With DFT-r2SCAN, we obtain for Ti substituting for Co at the coincidence interface of Si-terminated CoSi2(111) with Ti(0001) (one solute atom per 0.86 nm², matched at 7:12 surface cells, rotated by 10.9°, Ti strained by -2.2% and -2.2%) (remark: not checked against measurements; an idealized interface, with no sites tried inside the Ti; the partner has distorted; holds only for this coverage, and its sign changes in a wider cell; the host has moments that may be an artifact; the interface was relaxed in a higher electronic state; the solute relaxes over 1 Å off that site) a segregation energy from its most stable form, off the lattice sites beside an empty Co site, in bulk CoSi2 (negative if bound) (most stable site) of 0.13 eV.